First-principles data

TbNi₂B₂ (C2/c, No. 15), (11-1) facet, Tb termination above Ni by r2SCAN meta-GGA => work function φ 2.71 eV
V₅P₃ (P6₃/mcm, No. 193), (0001) facet, 2 V termination above V₃P₃ by r2SCAN meta-GGA => work function φ 3.44 eV
Ba₃TaO₆ (C2/m, No. 12), (001) facet, half a layer of O termination above Ba by r2SCAN meta-GGA => work function φ 4.25 eV
YCo₄B (P6/mmm, No. 191), (10-11) facet, Co termination above Co and 2 Co by r2SCAN meta-GGA => work function φ 4.58 eV
MgHf₃N₄ (Pm-3m, No. 221), (210) facet, half a layer of Hf₂N₂ termination above MgHfN₂ by r2SCAN meta-GGA => work function φ 2.45 eV
CeSn₃ (Pm-3m, No. 221), (110) facet, CeSn termination above 2 Sn by r2SCAN meta-GGA => work function φ 3.29 eV
GdRu₂Ge₂ (I4/mmm, No. 139), (001) facet, Ge termination above 2 Ru by r2SCAN meta-GGA => work function φ 5.00 eV
Zr₄NbC₅ (I4/mmm, No. 139), (101) facet, half a layer of Zr termination above C, Zr, C and Nb by r2SCAN meta-GGA => work function φ 3.22 eV
ScB4 (P4/mbm), (111) surface, ending in 2 Sc over 2 B by r2SCAN meta-GGA => work function φ 2.95 eV
NbPSe (Immm, No. 71), (010) facet, P termination above Nb₂Se₂ by r2SCAN meta-GGA => work function φ 5.22 eV
CaPtSi (Pnma, No. 62), (001) facet, Ca termination above Pt by r2SCAN meta-GGA => work function φ 2.61 eV
Y₁₁Ni₄In₉ (Cmmm, No. 65), (110) facet, Y termination above YIn by r2SCAN meta-GGA => work function φ 3.14 eV